2H-SiGe (under biaxial strain of +3% in the (0001) plane) was studied in rSCAN, where its strain energy per atom equals 24.41 meV/atom and its mean in-plane stress (negative in compression) equals 5.771 GPa. Ga₃In₂N₅ (R3m) (sheared by +3% between the [11̄00] and [112̄0] axes) was studied in GFN1-xTB (tight binding), where its strain energy per atom equals 1.747 meV/atom and its σ_shear equals 1.296 GPa. Sn₇Ge₃Si₂ (P3m1) (-0.8% axial strain in the [11̄00] direction) was studied in GFN1-xTB (tight binding), where its strain energy per atom equals 0.343 meV/atom and its tension-positive uniaxial stress equals -0.422 GPa. BiSbS₃ (R3m) (-3% axial strain in the [11̄00] direction) was studied in vdW-DF-cx, where its strain energy per atom equals 5.128 meV/atom and its tension-positive uniaxial stress equals -2.117 GPa. Within SevenNet-0 (machine-learned potential), Ta6GeSi (Pm-3) (-0.5% biaxial strain in the (110) plane) is found to have a strain energy per atom of 0.664 meV/atom and a mean in-plane stress (negative in compression) of -1.248 GPa. Within PET-OMAD-S (machine-learned potential), Ni₃CoSi₈ (Pmmm) (under biaxial strain of +2% in the (001) plane) is found to have a strain energy per atom of 8.399 meV/atom and a mean in-plane stress (negative in compression) of 5.099 GPa. Ru₂ReYSi₂ (Cmmm) (+2% axial strain in the [100] direction) was studied in PBE, where its strain energy per atom equals 4.811 meV/atom and its tension-positive uniaxial stress equals 4.827 GPa. Within PET-MAD-S 1.6 (machine-learned potential), MoTiN₂ (P6̄m2) (under biaxial strain of -0.5% in the (0001) plane) is found to have a strain energy per atom of 0.319 meV/atom and a mean in-plane stress (negative in compression) of -0.998 GPa. Within PET-OMat-S+D3(BJ) (machine-learned potential), MnLu₂S₄ (Fd3̄m) (+1.5% strain along the [110] axis, no transverse cell relaxation) is found to have a strain energy per atom of 1.693 meV/atom and a tension-positive uniaxial stress of 1.619 GPa. Sn₂InCuAg₄ (Pm) ((010) plane strained biaxially by -3%, remaining dimensions unchanged) was studied in PBEsol (remark: doubtful), where its strain energy per atom equals 19.84 meV/atom. Within PBEsol, CuAu-I GaAlAs₂ (under biaxial strain of -1.5% in the (110) plane) is found to have a strain energy per atom of 3.968 meV/atom and a mean in-plane stress (negative in compression) of -1.842 GPa. Within CHGNet 0.3.0 (machine-learned potential), Al₃Hf₃C₅ (P6₃/mmc) (under biaxial strain of -1% in the (0001) plane) is found to have a strain energy per atom of 2.324 meV/atom and a mean in-plane stress (negative in compression) of -2.936 GPa. Ge₅Si₁₁ (Pm) (under biaxial strain of -2% in the (010) plane) was studied in GFN1-xTB (tight binding), where its strain energy per atom equals 9.129 meV/atom and its mean in-plane stress (negative in compression) equals -3.187 GPa. Within LDA, InSc₂N₃ (C2/m) (under biaxial strain of -2.4% in the (001) plane) (remark: doubtful) is found to have a strain energy per atom of 19.69 meV/atom. Within PET-MAD-S 1.6 (machine-learned potential), SiO2 (P1) (-1% biaxial strain in the (001) plane) is found to have a strain energy per atom of 0.978 meV/atom and a mean in-plane stress (negative in compression) of -0.881 GPa. Within PET-OMat-S+D3(BJ) (machine-learned potential), Al₂PCl₂Br (P2/m) (sheared by +3% between the [001] and [010] axes) is found to have a strain energy per atom of 0.657 meV/atom and a σ_shear of 0.263 GPa.